Computed values

Zinc-site silver (Ag_Zn) in wurtzite zinc oxide (charge 0, spin 1/2, about C3v symmetry, nucleus: Ag with 4 O at 2.08 to 2.21 Å, part of the defect and with the most spin) was studied in r²SCAN on HSE06 geometries (remark: transition-metal guests' couplings missed their lab check; the orbital term is left out, and may be large), where its a_iso(¹⁰⁷Ag) equals 77.0 MHz and its silver-107 anisotropic hyperfine interaction parameter b (with A∥ = a + 2b) equals -27.0 MHz.